crystal; symmetry; case; functional; mean nearest-neighbor separation [Å]; height difference between the highest and lowest nuclei in the film [Å]; smallest interatomic separation [Å]
wurtzite HgTe(10-10) surface; P63mc, #186; 12.0 Å thick; r²SCAN; 2.798; 9.872; 2.731